DFT results

Calculations on Ti3SiCN (P-3m1) with SG4 yield a density of states within about 0.4 eV of the Fermi energy of 0.344 states/eV per atom.
Calculations on the neutral point defect Pd_{i} in LaY2Pd9 (P4/mmm) (24 atoms per supercell) with r2SCAN+D3(BJ) yield a density of states within about 0.4 eV of the Fermi energy of 0.327 states/eV per atom.
Calculations on the (001) surface of FeAsSe (P21/c) (10.8 Å film) with r2SCAN yield a mean distance to the closest neighbouring atom of 2.287 Å, a distance between the top and bottom atomic planes of the slab of 9.148 Å and a separation of the closest pair of atoms of 2.223 Å.
With r2SCAN, we obtain for the (010) surface of Co4Pt3Ni (Immm) (3.7 Å film) a vacuum work function of 4.97 eV.
Calculations on a (1 0 0)-oriented InGaAl3P5 surface (Imm2) (7.8 Å slab) with optPBE-vdW yield a calculated band gap E_g of 1.34 eV.
With PBEsol+DMFT, we obtain for BaMnS2O8 (R-3) a long-time d-shell moment in the paramagnet (maximum over sites) of 4.877 μ_B and a largest equal-time local magnetic moment of any d shell of 4.889 μ_B.
Calculations on a (100) surface slab of BaMgAsF (≈11-Å-thick layer with the outermost As substituted by Bi, indices in the ordered crystal's lattice basis) with PBEsol yield a mean distance to the closest neighbouring atom of 2.616 Å, a thickness t measured between outermost atomic centres of 9.546 Å and a separation between a replacement atom and the closest atom in the rest of the thin film of 2.724 Å.
Calculations on a neutral F vacancy in CaCrF6 (R-3) (32-atom cell, from the pure elements) with r2SCAN yield a defect formation enthalpy ΔH_f of 3.02 eV.
Calculations on Zr5NbB4C (C2/m) with r2SCAN+SOC (remark: doubtful: it includes the strain energy of another functional's geometry) yield an energy of mixing ΔE_mix (reference states: Zr5NbC5 and Zr5NbB5, both in space group C2/m) of 0.675 meV atom⁻¹.
With HSE06, we obtain for a (10-10) film of Na3Sr3Sb2Bi (about 14 Å thick (on the ordered crystal's own axes), with Eu for the outermost Sr) an E_vac − E_CBM of 2.24 eV.
Calculations on BaRhIn2 (Cmcm) with PET-OMAD-S (machine-learned potential) yield a formation energy from the elements of -0.47 eV atom⁻¹.
Calculations on a neutral Mo-on-Se antisite (site 4 of 4) in WMoSe4 (R3m) (24-atom cell, from the pure elements) with rVV10 yield a defect formation enthalpy ΔH_f of 4.71 eV.